Computed values

Compound, Symmetry, Case, Functional, Result
CuAl2SbSe2, I-4m2, -, r2SCAN, density 4.553 g cm⁻³; average nearest-neighbor distance 2.477 Å; a 4.102 Å; c-axis lattice parameter 17.22 Å; average of the 4 shortest interatomic distances from the Sb site 2.611 Å
YPt5Al2, "I4/mmm, No. 139", -, r2SCAN, V/N 15.8 Å³ per atom
Pd7Cd, Fm-3m, -1.2% uniaxial strain along [110], HISS, DOS near EF (about ±0.2 eV) 0.999 states/eV per atom; energy relative to the unstrained structure 0.544 meV/atom; uniaxial normal stress (compression negative) -0.503 GPa
ordered Mg0.5Cd0.25Zn0.25Se, "P-4m2, No. 115", -, TM, V/N 25.7 Å³ per atom